Calculations on hexagonal MoTaS3Se (P-6m2, hexagonal) (cell parameters taken from MoReS3Se) with SCAN (remark: doubtful) yield a spin polarisation near the Fermi level of -9.99 %.